Crystal & System & Method & Remark & Total net spin on silicon atoms [electrons] & Total net spin on zinc atoms [electrons] \\
\hline
c-Si & Zn interstitial defect (Zn$_{i}$), charge +1, spin 1/2, about Td symmetry & DD-PBE0 on HSE06 geometries & probably depends on the cell's size & 0.82 & 0.18 \\